Calculated properties

decomposition of surface-bound CH3CH2OH to surface-bound CH3CH2O and H on Ru(0001) with 5.9 coadsorbed CH3 per nm², 1.02 nm² cell
functional: optB88-vdW//rev-vdW-DF2
remark: the same calculation in rev-vdW-DF2 missed its lab check on clean surfaces' barriers; it binds differently on the clean surface
energy of the transition state less that on the clean surface, both relative to the gas: 0.07 eV

reaction Rh(C2H4)2(acac)* → Rh(C2H4)2* + acac* on Rh(111) precovered with 6.4 CH3 per nm², 1.57 nm² cell, acac: acetylacetonate
functional: optB88-vdW//rev-vdW-DF2
remark: the same calculation in rev-vdW-DF2 missed its lab check on clean surfaces' barriers; the barrier may be too high, as the path starts above the reactants' lowest state; the saddle is mainly another motion than the bond's breaking; it binds differently on the clean surface
energy of the transition state less that on the clean surface, both relative to the gas: 2.48 eV

Al(CH3)2Cl_ads → Al(CH3)Cl_ads + CH3_ads on CuAl2(001) (θ phase, Al termination, 8.2 preadsorbed Cl/nm²), 1.46 nm² cell
functional: r²SCAN+rVV10//rev-vdW-DF2
remark: the same calculation in rev-vdW-DF2 missed its lab check on clean surfaces' barriers; the surface itself rearranges; the layer rearranges into a higher form than its reference, and a lower one may exist; only an estimate, as no saddle converged; it binds differently on the clean surface
energy of the transition state less that on the clean surface, both relative to the gas: 2.49 eV

the reaction NH3* → NH2* + H* on Mo(321) precovered with 3.0 (CH3)3CN per nm², 1.67 nm² cell
functional: rev-vdW-DF2
remark: this method missed its lab check on clean surfaces' barriers; the layer has a lower arrangement that the search missed; counts from the reactant's rearranged layer; the top may be too high, as its layer is in a higher form than the reactant's; the search may have missed a lower arrangement of the layer; the clean surface's cell may differ in width
energy of the transition state less that on the clean surface, both relative to the gas: 0.26 eV

the reaction NH3* + Cl* → NH2* + HCl* on Ir(111) precovered with 7.8 Cl per nm², 1.03 nm² cell
functional: rev-vdW-DF2
remark: this method missed its lab check on clean surfaces' barriers; the barrier may be too high, as the path starts above the reactants' lowest state; the layer rearranges into a higher form than its reference, and a lower one may exist; the search may have missed a lower arrangement of the layer; it binds differently on the clean surface
energy of the transition state less that on the clean surface, both relative to the gas: 0.51 eV

dissociation of adsorbed Co(CH2CHCH2)(CO)3 into adsorbed Co(CH2CHCH2)(CO)2 and CO on Si-terminated CoSi2(111) with 6.1 preadsorbed Co atoms per nm², 1.49 nm² cell
functional: optB88-vdW//rev-vdW-DF2
remark: the same calculation in rev-vdW-DF2 missed its lab check on clean surfaces' barriers; the barrier may be far too high, as the path may not begin at the reactant's lowest pose; it binds differently on the clean surface
energy of the transition state less that on the clean surface, both relative to the gas: -1.94 eV

elementary step Si<sub>2</sub>Cl<sub>6</sub>* → SiCl<sub>2</sub>SiCl<sub>3</sub>* + Cl* on the Si termination of NiSi<sub>2</sub>(111) at 15.6 nm⁻² Ni precoverage, surface cell area 1.15 nm²
functional: r²SCAN+rVV10//rev-vdW-DF2
remark: the same calculation in rev-vdW-DF2 missed its lab check on clean surfaces' barriers; the saddle is mainly another motion than the bond's breaking; it binds differently on the clean surface
energy of the transition state less that on the clean surface, both relative to the gas: -1.48 eV

reaction Si2Cl6* → SiCl2SiCl3* + Cl* on Si-terminated tetragonal MoSi2(112) precovered with 3.0 (Cp) per nm², 1.65 nm² cell
functional: r²SCAN+rVV10//rev-vdW-DF2
remark: the same calculation in rev-vdW-DF2 missed its lab check on clean surfaces' barriers; the layer rearranges into a higher form than its reference, and a lower one may exist; the search may have missed a lower arrangement of the layer; the clean surface's cell may differ in width; the clean surface's value is doubtful; it binds differently on the clean surface
energy of the transition state less that on the clean surface, both relative to the gas: 0.65 eV

SiH3CH3* → CH3* + SiH3* on Ni/Si-terminated NiSi(111) with 2.6 Si/nm² preadsorbed, 1.16 nm² cell
functional: RPBE//rev-vdW-DF2
remark: the clean surface was searched harder than the layer; it binds differently on the clean surface
energy of the transition state less that on the clean surface, both relative to the gas: 0.33 eV

reaction Ni(Me-amd)2* → Ni(Me-amd)* + Me-amd* on Al/Ni-terminated NiAl(110) precovered with 11.0 H per nm², 1.64 nm² cell, Me-amd: N,N'-dimethylacetamidinate
functional: RPBE//rev-vdW-DF2
remark: the barrier may be far too high, as the path may not begin at the reactant's lowest pose; it binds differently on the clean surface
energy of the transition state less that on the clean surface, both relative to the gas: 1.15 eV